Task: estimate the LAK result for ZrRh5 (Cmmm).
Answer: DOS near E_F (about ±0.2 eV) 1.031 states/eV per atom

Task: estimate the DFT (LDA) result for NiCu4Al2 (R-3m).
Answer: DOS near E_F (about ±0.2 eV) 0.368 states/eV per atom